Calculated properties

We ran HSE06-D3(BJ)//r2SCAN+rVV10 on the ligand transfer F* + Sn(CH3)4 → CH3* + SnF(CH3)3, which hands CH3 to a top Si atom (originally bonded to 3 O and 1 F) on α-cristobalite SiO2(101), θ(F) = 4.9 nm⁻² (simulation cell with a 1.63 nm² cross-section parallel to the surface) (remark: r2SCAN+rVV10 missed its lab check on barriers) and found that its activation barrier (from the adsorbed state) is 1.87 eV, its transition-state energy (relative to the separated reactants) is 1.41 eV, its reverse barrier (from the adsorbed products) is 1.73 eV and its overall barrier (largest rise from any state to a later one, desorption included) is 1.87 eV.
When the etch step (*N)2(*NH)SiCl + HF(g) + H2O(g) → (*N)2SiClF···*NH2 + H2O(g) (HF adding across the Si-N back bond (to *NH), with H2O as the proton's relay) on (0001)-oriented β-Si3N4 covered by NH2 and NH species at respective areal densities of 6.0 and 6.0 per nm² (computational cell spanning 1.50 nm² in the surface plane) is calculated with HSE06-D3(BJ)//r2SCAN+rVV10 with a ωB97M-V cluster correction (remark: r2SCAN+rVV10 missed its lab check on barriers), the activation barrier (from the adsorbed state) is 1.85 eV, the transition-state energy (relative to the separated reactants) is 0.51 eV and the reverse barrier (from an intermediate) is 1.06 eV.
When the reaction C3H7* → H* + C3H6(g) (β-hydride elimination; the group's β H atom goes to a surface Ge atom that is two bonds from its site) at the two atoms of one dimer (Ge-C3H7 and Ge-H) on otherwise unpassivated Ge(001)-(2×1) (cell cross-section 2.56 nm² parallel to the surface) is calculated with rev-vdW-DF2//r2SCAN+rVV10 (remark: not checked against measurements), the activation barrier is 1.52 eV, the reverse barrier (from the adsorbed products) is 0.48 eV and the overall barrier (largest rise from any state to a later one, desorption included) is 1.68 eV.
When the reaction Br* + H* → HBr(g) (recombinative desorption) at facing atoms of two dimer rows (Si-Br and Ge-H) on otherwise H-passivated Si(001)-(2 × 1) surface (calculated in a cell of 2.36 square nanometers) is calculated with HSE06-D3(BJ)//r2SCAN+rVV10 (remark: r2SCAN+rVV10 missed its lab check on barriers; no saddle was found), the activation barrier is 3.04 eV.
We ran ωB97M-V//r2SCAN+rVV10 on the reaction O-H* + Ga(NMe2)3 → O-Ga(NMe2)2* + HNMe2 (first ligand exchange) on hydroxylated β-Ga2O3(010), with 5.8 terminal OH and 5.8 bridging OH per nm² (1.37 nm² cell) (remark: r2SCAN+rVV10 missed its lab check on barriers; a higher saddle may lie on the way; the saddle covers only a later part of the step) and found that its activation barrier (from the start of the path) is 0.28 eV, its transition-state energy (relative to the separated reactants) is -1.72 eV and its overall barrier (largest rise from any state to a later one, desorption included) is 0.28 eV.
When the ligand transfer O* + COF2 → O-COF* + F*, which hands F to a top Al atom (originally bonded to 3 O) on bare a-Al2O3 slab (simulation cell with a 1.11 nm² cross-section parallel to the surface) is calculated with ωB97M-V//r2SCAN+rVV10 (remark: not checked against measurements; a higher saddle may lie on the way; one patch of a glass that a learned potential made; the saddle covers only a later part of the step), the activation barrier (from the adsorbed state) is 0.36 eV and the transition-state energy (relative to the separated reactants) is -1.06 eV.
When the reaction La-O + NH3 → La-NH2 + H-O of one molecule with one La-O bond in amorphous La2O3 network (one representative scissile bond (2.34 Å), attacked La centre bound to 7 O, leaving-group O bound to 4 La at 96°, 102° and 102° to the scissile bond) is calculated with rev-vdW-DF2 on r2SCAN+rVV10 geometries (remark: barely checked against measurements; a learned potential made the glass; other bonds change too; probably about 0.2 eV too low, to judge by coupled cluster on molecules; the search is unsure in glasses with a metal; includes the molecule's move from another atom, where it may react more easily; the attacked bond doesn't fully break; a higher saddle may lie on the way), the activation barrier (from the molecule's lowest state beside the bond) is 1.42 eV.
We ran rev-vdW-DF2//r2SCAN+rVV10 on the etch step (*Si)2(*SiH)Si• + IF5(g) → (*Si)2(*SiH)SiF + IF4(g) (the dangling bond taking F from IF5) on Si(100)-(2×1):H with one H per dimer atom (computational cell spanning 1.18 nm² in the surface plane) (remark: r2SCAN+rVV10 missed its lab check on barriers; semilocal DFT tends to lower or remove radicals' barriers) and found that its activation barrier (from the adsorbed state) is -0.03 eV and its transition-state energy (relative to the separated reactants) is -0.37 eV.